DFT results

compound  space group  case  functional  remark  classical activation energy for electron capture at charge +2, from the CC diagram [eV]  Marcus barrier for conduction-band electron capture by the +2 charge state [eV]  hole capture barrier Eb (classical, CCD, initial charge state q = +1) [eV]  hole capture barrier from Marcus theory (initial charge state +1) [eV]
InGaZnO4  P2/m  antisite Ga on the Zn sublattice complexed with an O monovacancy, with its cations ordered, on the O site with 3 In + 1 Zn neighbours at a mean 2.12 Å, net spin 1 μB at charge +2 and 0 μB at charge +1, in a metastable form at charge +1  HSE  one charge is never the lowest (negative U); the pair isn't bound at some charges; one vibration describes it poorly; such barriers missed their lab check, and real ones can be far lower  0.00  0.02  0.11  0.14